Compound  Case  Functional  Remark  Result
Ge–O bond cleavage in GeH(SiH$_3$)$_2$-OH (a cluster model of SiGe) by HF$_2$⁻ in aqueous solution  microsolvated by 3 extra waters, 1 mol/L etchant, associative route  LC-ωPBE-D3(BJ)/SMD//B3LYP-D4  this method missed its lab check; the change with temperature is unreliable  log10(k$_{Eyring}$/s⁻¹) per bond at 80 °C with 1 mol/L etchant 4.7
HF/H$_3$O⁺ cleavage of the Si–H bond of the silicon model cluster Si(SiH$_3$)$_2$(OH)–H in water  associative route in 1 M pre-associated etchant with 3 extra explicit solvent waters  ωB97M-V/C-PCM//B3LYP-D4  this method missed its lab check; the change with temperature is unreliable  log10(k$_{Eyring}$/s⁻¹) per bond at 80 °C with 1 mol/L pre-associated etchant 1.2
the aqueous cleavage of the Si-Ge bond of SiH(OH)2-GeH3 (a cluster model of SiGe) by OH⁻ with N(CH3)4⁺  3 further explicit waters, etchant at 1 mol/L, its parts already together, associative path  PBE0-D3(BJ)/SMD//B3LYP-D4  this method missed its lab check; the change with temperature is unreliable; ωB97M-V's barriers for Ge and SiGe are far above those from measured etch rates  log10(k$_{Eyring}$/s⁻¹) per bond at 80 °C with 1 mol/L pre-associated etchant 5.7
F⁻ attack on GeF$_3$-H in water with cleavage of the Ge–H bond  microsolvated by 3 extra waters, 1 mol/L etchant, associative route  r²SCAN-D4/SMD//B3LYP-D4  this method missed its lab check; the change with temperature is unreliable; ωB97M-V's barriers for Ge and SiGe are far above those from measured etch rates  log10(k$_{Eyring}$/s⁻¹) per bond at 80 °C with 1 mol/L etchant 0.9
aqueous-phase scission of the Si-C linkage by HF$_2$⁻ in the Si(OH)$_3$-CH$_3$ cluster representing an organosilicate low-κ dielectric  no further explicit waters, etchant at 1 mol/L, associative path  r²SCAN-D4/SMD//B3LYP-D4  this method missed its lab check; the change with temperature is unreliable; B3LYP-D4 and ωB97M-V disagree, so the saddle may be misplaced; with so few waters the barrier may be far off  log10(k$_{Eyring}$/s⁻¹) per bond at 80 °C with 1 mol/L etchant -7.3
wet-chemical oxidation of the Ge–Ge bond in the germanium model GeH$_2$(GeH$_3$)-GeH$_3$ with aqueous Br$_2$ as the oxidant  3 additional explicit water molecules, 1 M etchant, single-step oxidation  ωB97M-V/C-PCM//B3LYP-D4  this method missed its lab check; the change with temperature is unreliable; ωB97M-V's barriers for Ge and SiGe are far above those from measured etch rates  log10(k$_{Eyring}$/s⁻¹) per bond at 80 °C with 1 mol/L etchant -7.9
neutral Si–O bond hydrolysis in Si(OH)$_2$F–OSi(OH)$_3$ (SiO$_2$ cluster model) in water  no further explicit waters, etchant at 1 mol/L, associative path  ωB97M-V/C-PCM//B3LYP-D4  this method missed its lab check; the change with temperature is unreliable  log10 of the Eyring rate constant per bond (s⁻¹) in pure water at 80 °C -7.5; log10 of the Eyring rate constant per bond (s⁻¹) in pure water at 160 °C -4.7
aqueous-phase Si–C scission by NH$_2$O⁻ in the Si(OH)F$_2$-CH$_2$SiH$_3$ cluster model of SiC or SiCO  microsolvated by 3 extra waters, 1 mol/L etchant, associative route  LC-ωPBE-D3(BJ)/SMD//B3LYP-D4  this method missed its lab check; the change with temperature is unreliable  log10(k$_{Eyring}$/s⁻¹) per bond at 80 °C with 1 mol/L etchant -4.9